{"compound": "interstitially incorporated La in amorphous Y2Si2O7", "system": "q = +3, cell-to-cell mean", "method": "r2SCAN", "remark": "a learned potential made the glass", "Bader charge of lanthanum (La) at the beginning of the diffusion hop [e]": 2.29, "initial-state total magnetic moment for migration [Bohr magnetons]": 0.0, "distance between La and the closest neighboring atom in the initial configuration for migration [angstrom]": 2.34, "lattice strain energy of the amorphous network before the migration jump [eV]": 5.73}